compound & system & method & remark & result \\
\hline
amorphous WO3 with 4.1 OH per nm² (a model of tungsten's native oxide), carrying the product of O-H* + RuCpEt(CO)2 → O-Ru(C5H5)(CO)2* + C2H6 & reaction Ru(C5H5)(CO)2* + H2 → RuH(CO)2* + CpH, surface cell area 1.46 nm² & rev-vdW-DF2//r²SCAN+rVV10 & not checked against measurements; one patch of a glass that a learned potential made; other bonds change too; the precursor's own reaction is doubtful & final-state energy with products adsorbed, relative to reactants at infinite separation 1.04 eV; gaseous product desorption energy 0.06 eV \\
clean Cu(111) & reaction RuO4 → RuO3* + O* at a full inhibitor layer of butyltrihydroxysilane (bound by Si(nBu)(OH)3 → SiC4H11O3* + ½ H2; 5.4 per nm²), surface cell area 1.48 nm² & r²SCAN+rVV10 & not checked against measurements; the inhibitors move aside, over an unknown barrier; the reference layer relaxed to a lower form & final-state energy with products adsorbed, relative to reactants at infinite separation 1.31 eV \\
amorphous RuO2 film on Ru(0001) bearing 3.8 OH/nm² (model of the native oxide on Ru) & reaction [C2H3O2]* + Ru(EtCp)2 → EtCp* + [C2H3O2]Ru(EtCp)* (Ru(EtCp)2 = bis(ethylcyclopentadienyl)ruthenium) at a full inhibitor layer of acetic acid (bound by AcOH + OH* → C2H3O2* + H2O; 3.8 per nm²), less one molecule per cell,, surface cell area 1.57 nm² & optB88-vdW//r²SCAN+rVV10 & not checked against measurements; a product has no bond to the surface, and might desorb; its electronic state is in doubt; one patch of a glass that a learned potential made; the reference layer relaxed to a lower form & final-state energy with products adsorbed, relative to reactants at infinite separation 1.21 eV \\
bare NiAl(110) surface & reaction HfCp(NMe2)3 → Hf(NMe2)3* + C5H5* (HfCp(NMe2)3 = (cyclopentadienyl)tris(dimethylamido)hafnium), surface cell area 0.92 nm² & optB88-vdW//r²SCAN+rVV10 & not checked against measurements & reaction energy to the adsorbed products relative to the separated reactants (annealed surface) -1.05 eV \\
amorphous HfO2 with 6.7 OH per nm² & reaction GaCl3 → GaCl2* + Cl* at a full inhibitor layer of aniline (bound by aniline + OH* → C6H6N* + H2O; 4.2 per nm²), less one molecule per cell,, 1.19 nm² cell & HSE06-D3(BJ)//r²SCAN+rVV10 & not checked against measurements; in the adsorbed product the ligand only bridges to the surface; one patch of a glass that a learned potential made & final-state energy with products adsorbed, relative to reactants at infinite separation -0.93 eV \\
clean Ru(10-10) & reaction MoCl5 → MoCl4* + Cl*, surface cell area 0.92 nm² & rev-vdW-DF2//r²SCAN+rVV10 & not checked against measurements; its electronic state is in doubt; r2SCAN+rVV10's magnetism here may be an artefact & final-state energy with products adsorbed, relative to reactants at infinite separation -7.62 eV \\
bare TiN(100) surface & reaction Cu(dmap)2 → C10H23CuN2O2* + H* (by C-H scission, with the H going to the surface's N; Cu(dmap)2 = bis(1-dimethylamino-2-propoxo)copper), surface cell area 1.78 nm² & RPBE//r²SCAN+rVV10 & not checked against measurements & final-state energy with products adsorbed, relative to reactants at infinite separation 0.33 eV \\
clean c-TaN(100), distorted & reaction MoCl5 → MoCl4* + Cl*, surface cell area 1.54 nm² & RPBE//r²SCAN+rVV10 & not checked against measurements; a structure isn't fully relaxed; its electronic state is in doubt; the ideal slab's distortion is peculiar to this cell & final-state energy with products adsorbed, relative to reactants at infinite separation -5.43 eV \\
pristine Si0.5Ge0.5(100) with tilted dimers in a p(2×2) arrangement & reaction Si3H8 → SiH2(SiH3)* + SiH3*, surface cell area 1.22 nm² & rev-vdW-DF2//r²SCAN+rVV10 & not checked against measurements; one random arrangement of the alloy & final-state energy with products adsorbed, relative to reactants at infinite separation -2.10 eV \\
OCH3-functionalized α-cristobalite SiO2(101) (4.9 groups nm⁻²) & reaction HfCl4 → HfCl3* + Cl* (opening one of the surface's Si-O bonds), surface cell area 1.63 nm² & r²SCAN+rVV10 & not checked against measurements & final-state energy with products adsorbed, relative to reactants at infinite separation 0.41 eV \\
(2×1)-O/Mo(110) with 1/2 ML of O at 3-fold sites & reaction [C4H9S]* + HfCl4 → Cl* + [C4H9S]HfCl3* at a full inhibitor layer of butanethiol (bound by BuSH → C4H9S* + ½ H2; 5.0 per nm²), less one molecule per cell,, surface cell area 1.82 nm² & optB88-vdW//r²SCAN+rVV10 & not checked against measurements; the reference layer relaxed to a lower form & final-state energy with products adsorbed, relative to reactants at infinite separation -1.43 eV; ΔE, separated reactants → separated products 1.81 eV \\
amorphous Al2O3 surface with an OH density of 7.2 nm⁻² and chemisorbed O-Ru(EtCp)* formed when Ru(EtCp)(dmpd) reacts at O-H* and releases Hdmpd & reaction Ru(EtCp)* + H2 → RuH* + EtCpH, surface cell area 1.11 nm² & ωB97M-V//r²SCAN+rVV10 & not checked against measurements; one patch of a glass that a learned potential made; the reference surface relaxed to a lower form; the slab has a lower form & ΔE, separated reactants → separated products 3.46 eV; reaction energy including product desorption, relative to the separated reactants, with the surface annealed 3.23 eV \\
bare W(110) & reaction C3H7O* + H2O → iPrOH + OH* at a full inhibitor layer of isopropanol (bound by iPrOH → C3H7O* + ½ H2; 4.0 per nm²), 1.48 nm² cell & r²SCAN+rVV10 & this method missed its lab check on layers' densities and losses & final-state energy with products adsorbed, relative to reactants at infinite separation -0.37 eV; ΔE, separated reactants → separated products 0.71 eV; reaction energy including product desorption, relative to the separated reactants, with the surface annealed 0.38 eV; gaseous product desorption energy 1.08 eV \\
clean Pt(111) & reaction Ru(tmm)(CO)3 → C7H5O3Ru* + H* (by C-H scission; Ru(tmm)(CO)3 = tricarbonyl(trimethylenemethane)ruthenium) at a full inhibitor layer of pyridine (bound by pyridine → C5H4N* + ½ H2; 4.2 per nm²), less one molecule per cell,, surface cell area 1.67 nm² & optB88-vdW//r²SCAN+rVV10 & not checked against measurements; the inhibitors move aside, over an unknown barrier & final-state energy with products adsorbed, relative to reactants at infinite separation -1.03 eV \\
hydrogen-terminated silicon (110) surface with one H atom on each topmost Si & reaction Si-H* + HfCp(NMe2)3 → Si-Hf(NMe2)3* + CpH (HfCp(NMe2)3 = (cyclopentadienyl)tris(dimethylamido)hafnium), surface cell area 1.25 nm² & r²SCAN+rVV10 & not checked against measurements; the gaseous product is hardly bound there & final-state energy with products adsorbed, relative to reactants at infinite separation 1.59 eV \\
clean Co(0001) & reaction MoCl5 → MoCl4* + Cl* at a full inhibitor layer of butanal (bound by butanal → C4H7O* + ½ H2; 6.1 per nm²), surface cell area 1.47 nm² & optB88-vdW//r²SCAN+rVV10 & not checked against measurements; a product has no bond to the surface, and might desorb; the inhibitors move aside, over an unknown barrier & final-state energy with products adsorbed, relative to reactants at infinite separation -0.93 eV \\